Calculated properties

compound	symmetry	system	theory	paramagnetic ρ_DMFT(600 K) [μΩ cm]	paramagnetic DMFT Seebeck coefficient at 600 K [uV/K]
FeCo4	I4/m	j: 1.3, double counting: fixed, bands: r2scan, kelvin: 600	r²SCAN+DMFT at 600 K with J = 1.3 eV and a fixed double counting, paramagnetic, with an assumed rate for phonons	81	5.3
GaFe8	I4/mmm	j: 1.0, double counting: fixed, bands: r2scan, kelvin: 600	r²SCAN+DMFT at 600 K with J = 1 eV and a fixed double counting, paramagnetic, with an assumed rate for phonons	120	-3